| compound | case | functional | remark | Ni 2p3/2 core-level binding energy relative to E<sub>F</sub> (calibrated against one experimental peak) [eV] |
|---|---|---|---|---|
| bare Pnma-NiSi(010) (shortest cell edge along b) | surface Ni atom (bonded to 4 Si, and to 2 C of the adsorbate; 0.3 Å above the adsorbate-free surface's top heavy atom) beside intact adsorbed pyrrole, surface concentration Γ = 0.89 nm⁻² | PBEsol ΔSCF on r²SCAN+rVV10 geometries | its lab check passed, but had no case like this; the thin slab distorts; the surface is metastable, as it has a lower form; its calibration, in a metal, may not carry over | 853.20 |